isolated slab with 8 metal-atom layers built from bulk ferroelectric Pca21 HfO2 in the (011) orientation, c-axis polarization, 1 HCl added to each side of the slab, in-plane cell area 37 Å² by r²SCAN+rVV10 (remark: the same calculation in HSE06 missed its lab check; it may have no barrier to the lower form; sensitive to the arrangement of H; only metastable; the k-mesh can miss a band edge) -> bulk-referenced IP on the positive side of the polarization 7.21 eV, bulk-referenced ionization potential of the negatively polarized surface 9.53 eV